DFT results

CCO* on O-precovered Rh(211), 5.6 O nm⁻², A = 1.07 nm² | rev-vdW-DF2 (remark: this method missed its lab check on clean surfaces; the search may have missed a lower arrangement of the layer) | formation energy referenced to gas-phase CH$_{4}$, H$_{2}$O and H$_{2}$: 2.82 eV | change in adsorbate binding energy from the clean surface (positive = weakened, negative = strengthened): 0.34 eV
SiHF$_{2}$ adsorbate on Mo(110) | rev-vdW-DF2 (remark: this method missed its lab check) | formation energy referenced to gas-phase HF, SiH$_{4}$ and H$_{2}$: -4.09 eV
F on O's site in amorphous Ga-Zn oxide (Ga:Zn = 1:5), at an O site originally bonded to Ga at 1.84 Å, Zn at 1.96 Å, Zn at 2.06 Å, Zn at 2.15 Å, Fermi level at the conduction band minimum, against ½F2 and ½O2 | HISS (remark: a learned potential made the glass; not checked against measurements; one site in one model) | formation energy in charge state +1: 0.11 eV
homoepitaxial Ru adatom on hcp Ru(10$\bar{1}$1), in a larger cell of 144 sites, ideal cut, lowest-energy termination | GGA-PBEsol (remark: not checked against measurements) | ΔE$_{f}$ (bulk reference): 0.98 eV